Compound & Symmetry & Theory & Remark & Mixing energy relative to RuCo$_2$NiSi$_8$ and RuIr$_2$NiSi$_8$ in the Cmmm structure [meV atom⁻¹] \\
\hline
RuCoIrNiSi$_8$ & P2/m & r²SCAN & doubtful: the cell and its end members may not have kept one structure & 7.631 \\